Simulation summary

- (100)-oriented ordered In₀.₄Al₀.₆P surface (space group C2), d_slab = 13.3 Å: hybrid DFT (HSE06) E_vac − E_CBM 3.3 eV
- C₃NH₅Br (space group P1̄), free-standing 2D crystal, 2-layer-thick film: optPBE-vdW E_vac − E_CBM 3.2 eV
- (112̄0)-oriented NaICl₂ surface (space group P6₃/mmc), d_slab = 10.9 Å: MS0 E_vac − E_CBM 4.0 eV
- (010)-oriented TlGeI₃ surface (space group Pnma), d_slab = 4.3 Å: DFT (PBEsol) E_vac − E_CBM 3.4 eV
- RbKZn2P2 (space group P-3m1), (11-20) surface, 6.1 Å film: HSE12 E_vac − E_CBM 2.3 eV
- K2NiF4-type Ca2SiO4 (space group I4/mmm), (100) surface, 5.3 Å film: SG4 E_vac − E_CBM 1.6 eV
- Ca3STe2 (space group P63/mmc), (10-10) surface, 7.3 Å film: sX-LDA (remark: doubtful: the cells may differ in a second way, such as a distortion that only some of them made, so their differences needn't come from the stated change) E_vac − E_CBM 3.5 eV
- InAl4As2Sb3 (space group Cm), (010) surface, 6.4 Å film: hybrid DFT (HSE06) E_vac − E_CBM 4.7 eV